Calculated properties

1. ruthenium monosilicide (Pnma): DFT (PBEsol) density of states within about 0.2 eV of the Fermi level 0.690 states/eV per atom
2. CdIn₂GeO₆ (P-6m2): DFT (r2SCAN) lattice constant a 3.494 Å, lattice constant c 12.42 Å, density 6.456 g/cm³, mean distance to the nearest neighbour 1.991 Å, shortest distance from Cd to its first shell of neighbours 2.017 Å, longest distance from Cd to its first shell of neighbours 2.017 Å
3. Co₃Fe (Pm-3m): SevenNet-0 (machine-learned potential) volume 11.2 Å³/atom
4. rock salt germanium carbide (Fm-3m): LAK (remark: doubtful: it includes the strain energy of another functional's geometry) energy relative to the Cm structure 478.9 meV/atom
5. HgZn₃SeTe₃ (P3m1), pressurized to 3 GPa: DFT (r2SCAN) computed band gap 0.43 eV
6. Zn₃S₂Se (P3m1), ordering with P3m1 symmetry, 17% of pairs unlike: HSEsol (remark: doubtful: it includes the strain energy of another functional's geometry) energy relative to the P3m1 order with 33% unlike pairs -0.177 meV/atom
7. GeMoTe₃, 2D sheet: DFT (PBE) (remark: not the ground state; doubtful: a missing or small moment may come from starting with too little spin, or none) ionization energy 4.48 eV
8. MgZnO₂ (P3m1), (0001)-plane biaxial strain: +1%: DFT (PBEsol) lattice constant a 3.300 Å, lattice constant c 5.068 Å, density 4.228 g/cm³, mean distance to the nearest neighbour 1.981 Å, shortest distance from Zn to its first shell of neighbours 1.986 Å, longest distance from Zn to its first shell of neighbours 1.989 Å
9. BaSr₂O₃ (P-3m1), -3% axial strain in the [0001] direction: RPBE volume 19.3 Å³/atom
10. YSc₃Al₂N₆ (Cm): DFT (PBE) mean electron effective mass 0.32 m_e
11. MgLiSn (F-43m): DFT (PBE) volume 22.1 Å³/atom
12. Na₂MgSe₂ (Ibam), +1.2% axial strain in the [001] direction: LAK (remark: doubtful) hole mass (harmonic mean over directions) 0.723 m_e